Calculated properties

formula, symmetry, case, theory, surface energy [J m⁻²]
copper indium aluminum selenide (Cu₂InAlSe₄), I4̄, (102) facet, r2SCAN+rVV10, 0.6